Simulation summary

Compound  Symmetry  Case  Method  Work function Φ [eV]
Sc-Fe-Ru-Al compound Sc2Fe2RuAl  No. 63  (110) facet  r²SCAN  3.56
Ca-Al compound CaAl3  No. 166  (11-20) facet  r²SCAN  4.00
Pt-Bi compound PtBi  No. 51  (001) facet  optB86b-vdW  4.16
niobium germanide Nb3Ge  No. 86  (110) facet  r²SCAN  3.69
Nb11VSi11B(110) slab  No. 44  -  r²SCAN  4.40
D022 VPt3  I4/mmm  (114) surface  r²SCAN  4.98
L10 PdHg(211) slab  -  -  r²SCAN  4.49
Co3B  Pnma  (110) surface  r²SCAN  4.96
TiNb2Co2NiSi3(011) slab  No. 62  spin-restricted  r²SCAN  4.42
Zr3AlGe2Si3(310) slab  No. 43  -  r²SCAN  4.05
actinium palladium silicide Ac2Pd6Si  No. 166  (10-11) facet  r²SCAN  3.54
tantalum aluminum carbide Ta3AlC  No. 63  (011) facet  r²SCAN  4.18